The initial uptake of tetrakis(dimethylamido)hafnium after the inhibitor butanal (100 Pa; a layer with a one-molecule gap in each cell wherever it stays) on bare W(110) versus hydroxylated monoclinic ZrO2(-111), with 4.5 bridging OH per nm² (precursor at 10 Pa) was studied in transition-state theory on r2SCAN+rVV10 (no better than guessing on published processes) (remark: this method missed its lab check on sticking probabilities; first steps on ideal surfaces, not a film's selectivity; the limits are for a further step that takes 1 s or no time; this approach missed its lab check on selectivity; uptake on W(110) may be too high; uptake on ZrO2 is rough), where its lower estimate of log10 of the relative uptake rate, W(110) vs. ZrO2, at T = 150 °C equals -4.1, its lower estimate of log10 of the relative uptake rate, W(110) vs. ZrO2, at T = 250 °C equals -5.4, its lower estimate of log10 of the relative uptake rate, W(110) vs. ZrO2, at T = 350 °C equals -6.2, its maximum log10 ratio of uptake rates, W(110) over ZrO2, at 150 °C (upper bound) equals -1.2, its maximum log10 ratio of uptake rates, W(110) over ZrO2, at 250 °C (upper bound) equals -3.0 and its maximum log10 ratio of uptake rates, W(110) over ZrO2, at 350 °C (upper bound) equals -4.3.